{"formula": "Pt5Co3", "sg": "No. 123", "case": "(001) slab, outermost layer Pt, subsurface Co, Pt and Co", "xc": "r2SCAN", "electron work function [eV]": 5.17}
{"formula": "anatase TiO2", "sg": "I41/amd", "case": "vacancy of O next to interstitial H", "xc": "HSE06", "remark": "the atom fills the vacancy", "binding energy for V_O^•• + H_i^• + 2 e⁻ → (V_O–H_i)^• (energy cost of separating the pair) [eV]": 0.80}
{"formula": "Ni3Ca2O8", "sg": "No. 12", "case": "(310) slab, outermost layer O, subsurface O and Ni, from the bulk band edges", "xc": "HSE06", "IP [eV]": 6.66}
{"formula": "NbBe2", "sg": "Fd-3m", "case": "(110) surface, ending in Be over NbBe and, on the other side, ending in NbBe over Be", "xc": "r2SCAN", "mean E_surf [J/m²]": 2.72, "azimuthally averaged mean surface stress (tensile > 0) [N/m]": 2.4}
{"formula": "FePt2", "sg": "Cmcm", "case": "(001) surface, ending in FePt2 over FePt2", "xc": "r2SCAN", "vertical relaxation of surface iron (negative towards the centre of the slab) [Å]": -0.10, "vertical relaxation of surface platinum (negative towards the centre of the slab) [Å]": -0.04}
{"formula": "B1 magnesium oxide", "case": "complex formed by B incorporated on the Mg sublattice and Al incorporated on the Mg sublattice (B_Mg–Al_Mg)", "xc": "HSE06", "remark": "Al_Mg–B_Mg can rearrange into a lower defect", "binding energy for Fermi level at the valence band maximum (energy cost of separating the pair) [eV]": -0.01, "binding energy for Fermi level in the middle of the gap (energy cost of separating the pair) [eV]": -0.01, "binding energy for neutral defects (energy cost of separating the pair) [eV]": 1.02}
{"formula": "wurtzite aluminum nitride", "case": "complex formed by Hf incorporated on the Al sublattice and Ca incorporated on the Al sublattice (Hf_Al–Ca_Al)", "xc": "HSE06", "(2+/+) defect level above the top of the valence band [eV]": 0.16, "(2+/+) defect level below the bottom of the conduction band [eV]": 5.44, "(+/0) defect level above the top of the valence band [eV]": 0.63, "(+/0) defect level below the bottom of the conduction band [eV]": 4.97, "(0/-) defect level above the top of the valence band [eV]": 5.34, "(0/-) defect level below the bottom of the conduction band [eV]": 0.26}
{"formula": "ScRh3C", "sg": "Pm-3m", "case": "(100) surface, ending in ScRh over Rh2C", "xc": "r2SCAN", "electron work function [eV]": 3.95}
{"formula": "V6MgO15", "sg": "No. 8", "case": "(201) slab, outermost layer half a layer of O, subsurface V", "xc": "r2SCAN", "electron work function [eV]": 6.35}
{"formula": "SnGe3Te4", "sg": "Pmn21", "case": "(110) surface, ending in half a plane of Te over Ge, from the bulk band edges", "xc": "HSE06", "electron affinity (EA) [eV]": 3.79}
{"formula": "Y2Ni2In", "sg": "P4/mbm", "case": "(110) surface, ending in half a plane of In over Y", "xc": "r2SCAN", "scalar surface stress ½ Tr f (positive if tensile) [N/m]": 0.9}
{"formula": "Cu2NiO3", "sg": "Pmmn", "case": "(001) surface, ending in Ni over O and 2 Cu, from the bulk band edges", "xc": "r²SCAN+U", "IP [eV]": 4.19}
{"formula": "Bi3In5S12", "sg": "C2/m", "case": "Sn on In's site, site 4i at 0.4 0 0.01", "xc": "DD-RSH-CAM", "(+/-) defect level above the top of the valence band [eV]": 1.70, "(+/-) defect level below the bottom of the conduction band [eV]": 0.53}
{"formula": "B-niobium(V) oxide", "case": "Ge incorporated on the Nb sublattice (Ge_Nb)", "xc": "r²SCAN with HSE06 band edges", "number of unpaired electrons in the +1 charge state": 0.00, "number of unpaired electrons in the 0 charge state": 1, "number of unpaired electrons in the -1 charge state": 0.00}
{"formula": "rutile SnO2", "sg": "P42/mnm", "case": "Mg on Sn's site", "xc": "r²SCAN with HSE06 band edges", "(-/2-) defect level above the top of the valence band [eV]": 1.54, "(-/2-) defect level below the bottom of the conduction band [eV]": 1.29}
{"formula": "GexSn1−xS (x = 0.75)", "sg": "No. 62", "case": "random solid solution", "xc": "r²SCAN+rVV10", "E_mix [meV per atom]": 5.0, "interaction parameter Ω [eV per shared site]": 0.053, "calculated density [g/cm³]": 4.38, "excess volume relative to Vegard's law [%]": 0.5}
{"formula": "Zr3O3N2", "sg": "Cmcm", "case": "Ni on Zr's site, site 4c at 0 0.19 0.25", "xc": "r²SCAN with HSE06 band edges", "emission FWHM at 300 K for electron capture in charge state -1 [eV]": 0.62}
{"formula": "GexCd1−xTe (x = 0.756)", "sg": "No. 160", "case": "random solid solution", "xc": "r²SCAN+rVV10", "E_mix [meV per atom]": 6.5, "interaction parameter Ω [eV per shared site]": 0.070, "calculated density [g/cm³]": 6.39, "excess volume relative to Vegard's law [%]": 0.1}
{"formula": "Sr2CaWO6", "sg": "P21/c", "case": "Li on Ca's site, in the growth that favours it most", "xc": "r²SCAN with HSE06 band edges", "defect formation energy E^f for a mid-gap Fermi level [eV]": 0.03}
{"formula": "LuxY1−xVO3 (x = 0.125)", "sg": "No. 62", "case": "random solid solution", "xc": "r²SCAN+U", "V/N [Å3/atom]": 11.2}
{"formula": "KMnF4·H2O", "sg": "No. 15", "case": "(10-1) slab, outermost layer H, subsurface HO, from the bulk band edges", "xc": "r²SCAN+U", "IP [eV]": 6.29}
{"formula": "α-zinc metaphosphate", "case": "(110) slab, outermost layer O, subsurface P, from the bulk band edges", "xc": "r2SCAN", "IP [eV]": 10.48}
{"formula": "monoclinic zirconium dioxide", "sg": "No. 14", "case": "complex formed by Nb incorporated on the Zr sublattice and Mg incorporated on the Zr sublattice (Nb_Zr–Mg_Zr)", "xc": "HSE06", "remark": "the host may rearrange around Mg_Zr–Nb_Zr(+2); the host may rearrange around Mg_Zr(+1)", "binding energy for Mg_Zr^• + Nb_Zr^• → (Mg_Zr–Nb_Zr)^•• (energy cost of separating the pair) [eV]": 0.01}
{"formula": "Cr3B4", "sg": "No. 71", "case": "neutral B vacancy (V_B), B-rich chemical potentials, position 4i, (x, y, z) = (0, 0, 0.43)", "xc": "r2SCAN", "energy of formation [eV]": 1.59}
{"formula": "C18H10Cl8CuF4N2S2", "sg": "P-1", "case": "(01-1) surface, ending in H over Cl", "xc": "r²SCAN+rVV10", "vertical relaxation of surface hydrogen (negative towards the centre of the slab) [Å]": -0.06}
{"formula": "MgGexSi1−xAs2 (x = 0.625)", "sg": "No. 122", "case": "random solid solution", "xc": "r2SCAN", "V/N [Å3/atom]": 24.2}
{"formula": "Zn5Ba", "sg": "No. 63", "case": "(110) slab, outermost layer Ba, subsurface 2 Zn", "xc": "r2SCAN", "electron work function [eV]": 2.19}
{"formula": "CoNb4Si", "sg": "No. 124", "case": "(100) slab, outermost layer half a layer of Si, subsurface Nb", "xc": "r2SCAN", "scalar surface stress ½ Tr f (positive if tensile) [N/m]": 3.0}
{"formula": "Magnéli phase V7O13", "case": "(001) slab, outermost layer O, subsurface V2O, O and O", "xc": "r2SCAN", "electron work function [eV]": 4.67}
{"formula": "Nb3Te0.25Pt0.75", "sg": "No. 223", "case": "random solid solution", "xc": "r2SCAN", "V/N [Å3/atom]": 17.6}
{"formula": "Mg3CaGeN4", "sg": "No. 8", "case": "La incorporated on the Ca sublattice (La_Ca)", "xc": "r²SCAN with HSE06 band edges", "(+/0) defect level above the top of the valence band [eV]": 2.30, "(+/0) defect level below the bottom of the conduction band [eV]": 0.02}
{"formula": "alpha-quartz silica", "sg": "No. 154", "case": "complex formed by Mg incorporated on the Si sublattice and Hf incorporated on the Si sublattice (Mg_Si–Hf_Si)", "xc": "HSE06", "binding energy for Fermi level in the middle of the gap (energy cost of separating the pair) [eV]": -0.05, "binding energy for Fermi level at the conduction band minimum (energy cost of separating the pair) [eV]": -0.05}